At the HSE06 level, Al₂O₃/GaN(0001) interface with a nearby nitrogen vacancy (GaN side of interface 2, the N-face (000-1) of GaN facing Al₂O₃, 0.9 Å in, 1 Al and 3 Ga neighbours) (remark: one site in one model; a metastable level; not converged with the cell's size; this method missed its lab check) shows an ε(+3/+2) − E_VBM, GaN of 0.83 eV, an E_c − E(+3/+2), GaN of 2.38 eV, an E_t − E_v (+3/+2), a-Al₂O₃ of 2.28 eV and an energy from the +3/+2 transition level up to the amorphous Al₂O₃ CBM of 3.16 eV. According to r2SCAN, an O vacancy in the near-interface region of SiO₂ on polar-face GaN (a-SiO₂/GaN(0001) Ga-face, interface 1, 1.2 Å into the a-SiO₂, site bonded to 1 Ga and 1 Si) (remark: one site in one model; the same calculation in HSE06 missed its lab check) has an ε(+2/0) − E_VBM, GaN of 1.67 eV.